rhombohedral BaTiO3 by r2SCAN shifted to the HSE06 gap => optical absorption edge at 1 μm⁻¹ (direct transitions only) 4.33 eV, computed onset energy in excess of the band gap E_g 0.37 eV, optical absorption edge at 10 μm⁻¹ (direct transitions only) 4.52 eV, direct absorption coefficient at 589 nm 0.00 per μm, limiting efficiency of a 0.5-micrometre-thick solar cell based on the direct absorption spectrum 0.0 %
Cs2PdCl2F4 (I4/mmm) by r²SCAN => m_e* (DOS) 1.7 m₀, effective conduction band density of states (300 K) 5.6e+19 cm^-3, gap to the next-higher conduction band 0.71 eV, effective hole mass 3.8 m₀, valence band DOS mass 7.3 m₀, effective density of states for holes at T = 300 K 4.9e+20 cm^-3
LiCrUSe4 (Imma) by r²SCAN => magnitude of C_Q(Cr) 4.95 MHz, highest nuclear quadrupole resonance frequency of chromium 2.50 MHz
Sr4SiAt4 (C2/m) by r2SCAN+rVV10 => mean atomic volume 42.0 A^3/atom
C5H5N5O5 (C2/c) by r2SCAN+rVV10 shifted to the HSE06 gap => index of refraction at 35° to the a-axis for a wavelength of 589 nm 1.53, b-axis refractive index at 589 nm 2.43, refractive index (589 nm, 55° from c) 2.75
PdCrO4 (C2/c) by r²SCAN => mean atomic volume 14.7 A^3/atom
Sr2CrF8 (C2/m) by r2SCAN+U => Cr–F nearest-neighbor distance 1.78 Å, Sr–F nearest-neighbor distance 2.39 Å
K2SrCr2O8 (R-3m) by r²SCAN => electron effective mass in the ab plane 4.5 m₀, electron effective mass along [001] 4.5 m₀